Simulation summary

formula  space group  case  method  result
Zr2Ti2Si3Ge  Pm  +1.5% shear strain between [100] and [001]  PBEsol  mean nearest-neighbour (NN) spacing 2.547 Å; min. Ti–1NN distance 2.561 Å; maximum first-shell Ti–neighbour separation r_max 2.836 Å
Ag2 Au3 Sn1  C2/m  +2.4% biaxial strain in (001), no Poisson relaxation  PBEsol  mean nearest-neighbour (NN) spacing 2.846 Å; min. Au–1NN distance 2.825 Å; maximum first-shell Au–neighbour separation r_max 3.141 Å